r²SCAN gives O_i in amorphous InGaZnO4 with a low mass density of 4.75 g/cm³ (where the defect of charge 0 is a peroxide species, first O coordinated to Zn at 1.92 Å and In at 2.20 Å, second to In at 2.14 and 2.31 Å) (remark: a learned potential made the glass; not checked against measurements, and a related check on crystals missed; a single hole may be bound too weakly; one site in one model; includes a lasting rearrangement of the glass) a (-1/-2) double acceptor level below the conduction band of 1.26 eV and a (-1/-2) double acceptor level above the valence band of 0.35 eV.
HISS gives fluorine substituting for oxygen in amorphous gallium zinc oxide with Ga:Zn = 1:2 (at an O position whose bonds measured 1.89 and 1.95 Å to Ga and 2.09 and 2.15 Å to Zn before the defect was created) (remark: a learned potential made the glass; not checked against measurements; one site in one model; may include the glass's own relaxation) a (+1/-1) transition level below the conduction band of 0.19 eV.